DFT results

Calculations on a nanosheet of Bi3Sb3SeS2Te6 with PBEsol (remark: doubtful) yield a CBM depth below vacuum of 4.18 eV.

With PW91, we obtain for a nanosheet of ordered Mg0.5Hg0.5Cl2 a CBM depth below vacuum of 5.04 eV.

Calculations on a nanosheet of indium monoselenide with r2SCAN+rVV10 yield a CBM depth below vacuum of 3.58 eV.

With HSE06, we obtain for a nanosheet of Sc2Sn2S5 a CBM depth below vacuum of 5.26 eV.

With PBEsol, we obtain for a nanosheet of BiSbSe3 (+0.75% in-plane biaxial strain) (remark: doubtful) a CBM depth below vacuum of 5.18 eV.

With PBEsol, we obtain for a sheet of VReSe2S2 (-1% uniaxial strain in its plane, at right angles to a shortest lattice vector) (remark: doubtful) a CBM depth below vacuum of 4.32 eV.

With HSE03, we obtain for a nanosheet of ordered MoS1.5Se0.5 (remark: doubtful) a CBM depth below vacuum of 4.19 eV.

Calculations on a nanosheet of TiSn2S6 (+0.75% in-plane biaxial strain) with TPSS yield a CBM depth below vacuum of 5.88 eV.